Simulation summary

Formula	Symmetry	Case	Functional	Remark	Result	experimental value
Y7Rh3	P63mc	Lu substituting for Y (site 1 of 3), 1 in 28	vdW-DF2	-	electronic density of states near the Fermi level (within about 0.4 eV) 1.081 states/eV per atom	-
NbCuTe2	P21/m	-	DFT (r2SCAN)	-	lattice parameter a 6.784 Å; b-axis lattice constant 3.855 Å; c-axis length 7.313 Å; mass density 7.534 g/cm³; nearest-neighbor distance averaged over all atoms 2.626 Å; cell angle beta (conventional cell) 108.4 deg	-
Mg3Y3Ir2Au	P-62m	-	DFT (r2SCAN)	-	electronic density of states near the Fermi level (within about 0.2 eV) 0.595 states/eV per atom	-
Pd6InSb	P4/mmm	neutral Sb vacancy (V_Sb), relative to the pure elements, supercell of 32 atoms	rev-vdW-DF2	doubtful: it includes the strain energy of another functional's geometry	formation energy 3.0 eV	-
HfTa2C2	Immm	(010) surface, 4.3 Å film	DFT (r2SCAN)	-	electronic density of states near the Fermi level (within about 0.2 eV) 0.566 states/eV per atom	-
La3Cu	Imm2	(100) surface plane, d_slab = 9.0 Å	DFT (r2SCAN)	-	WF 2.9 eV	-
Au2Ni3Sn2	R-3m	(10-11) surface plane, d_slab = 11.0 Å	HSE12s	-	electronic density of states near the Fermi level (within about 0.2 eV) 0.388 states/eV per atom	-
Hf4AlGeB2	Amm2	-	DFT (r2SCAN)	-	lattice parameter a 14.13 Å; b-axis lattice constant 3.381 Å; c-axis length 5.853 Å; mass density 9.921 g/cm³; nearest-neighbor distance averaged over all atoms 2.499 Å; Al–neighbour distance averaged over the 6 closest atoms 3.062 Å	-
SnSe2	R-3m	sheet, 1 layer	HSE06+D3	-	conduction band minimum below the vacuum level 5.0 eV	SnSe2 (P-3m1): electron affinity 5.18 eV (n-type)
La3RhSe2	I4/mmm	(001) surface plane, d_slab = 8.9 Å	PET-MAD-S 1.6 (machine-learned potential)	-	surface formation energy 0.5 J/m2	-
MgAgSe2O6	C2/m	Sb atom occupying a Se lattice site (Sb_Se), sublattice concentration 1/6	r2SCAN+D3(BJ)	-	ΔE_sub 0.2 eV	-
Mg2Zr2Ti	I4/mmm	-	DFT (PBEsol)	-	electronic density of states near the Fermi level (within about 0.2 eV) 0.668 states/eV per atom; G_VRH 37.02 GPa; Hill Young's modulus E_H 93.95 GPa; C11 149.6 GPa; C12 18.11 GPa; C13 44.62 GPa	-
Mg4ZnCd3S8	P1	-	vdW-DF-C09	doubtful: it includes the strain energy of another functional's geometry	ΔE_mix vs. Cm MgCdS2 and Cm MgZnS2 1.662 meV per atom	-
VSnSSe3	Pm	isolated sheet, 2L	DFT-LDA	doubtful	electron spin polarization in an energy window around E_F 51.79 %	-
Sr2TiRuO6	Fm-3m	Ba substituting for Sr, 1 in 8	DFT (r2SCAN)	-	electron spin polarization in an energy window around E_F -98.35 %; M_tot per cell 8 μ_B; largest local spin magnetic moment μ_spin 1.244 μ_B	-
CuPN2	I-42d	Se substituting for N, 1 in 20	DD-r2SCANH	-	calculated maximum gap around the Fermi energy 1.569 eV; calculated energy of the lowest unoccupied state relative to the highest occupied state 1.569 eV; M_tot per cell 1 μ_B; largest local spin magnetic moment μ_spin 0.214 μ_B	-